* freestanding HfO2 membrane with (011) faces and 8 cation layers, derived from the polar oIII polymorph (Pca2_1), polarization axis c, +1.5% applied biaxial strain, adsorbate-free: r2SCAN+rVV10 (remark: not checked against measurements; it may have no barrier to the lower form; only metastable; the k-mesh can miss a band edge) bulk-based EA of the positively polarized surface 0.48 eV, EA (bulk band edge, negative polar face) 2.20 eV
* 2H-MoS2, P-H pair (P_S–H_i), 2H polytype, lattice parameters from experiment, C3v defect in the 0 charge state: HSE H–P bond length at the defect 1.402 angstrom
* γ-InSe, Si interstitial: r2SCAN+rVV10 QTAIM charge of the Si atom with the defect in the +2 charge state 0.86 e, QTAIM charge of the Si atom with the defect in the 0 charge state 0.02 e
* the gas-phase dissociative electron attachment e⁻ + GaMe → Ga⁻ + CH3: B2GP-PLYP-D3(BJ)//ωB97X-D3(BJ) (remark: not checked against measurements; an atom's spin-orbit lowering may be too small) thermochemical threshold Eth(0 K) 2.46 eV